Computed values

r²SCAN run on Ti₃Ni₂In₃ (space group P-62m, no. 189) finished: real part ε_1 of the complex permittivity for 633 nm light = -1.1, imaginary relative permittivity (2nk) at 633 nm = 21
r²SCAN run on La₂Ni₄IrGe₃ (space group P-4m2, no. 115) finished: La 5d PDOS at E_F (states/eV/La atom) = 0.58, La 4f PDOS at E_F (states/eV/La atom) = 0.082, Ni 3d PDOS at E_F (states/eV/Ni atom) = 0.87, Ir 5d PDOS at E_F (states/eV/Ir atom) = 1.42, Ge 4s PDOS at E_F (states/eV/Ge atom) = 0.050, Ge 4p PDOS at E_F (states/eV/Ge atom) = 0.43
r²SCAN+U run on Eu₂MgNpO₆ (space group C2/m, no. 12) finished: g(E_F) = 1.00 per eV per atom
r²SCAN+U run on Sm₂MnTiO₆ (space group P2₁/c, no. 14) finished: per-atom electron population of the occupied O(2p) states = 5.0, centroid of the occupied O 2p PDOS (E_VBM = 0) = -3.65 eV